2H-tungsten diselenide (P63/mmc), O–H defect pair (O(Se)–H(i)), 2H polytype, at the measured lattice, charge -1, atom: Se with 3 W at 2.52 Å, 3.3 Å from the defect; PBEsol ΔSCF on r²SCAN geometries (remark: such values missed their lab check, which had only other elements; less sure, as charge may have moved towards the hole); Se 3d core-level shift relative to the perfect crystal: -0.48 eV
c-silicon, Se–Sn defect pair (SeSi–SnSi), charge 0, atom: Se with 3 Si at 2.53 Å and 1 Sn at 2.70 Å, part of the defect; PBEsol ΔSCF on r²SCAN geometries (remark: such values missed their lab check, which had only other elements; one k-point can split like atoms by about 0.3 eV; less sure, as charge may have moved towards the hole); Se 3d binding energy minus that of selenium substituting for silicon in charge state 0: -0.12 eV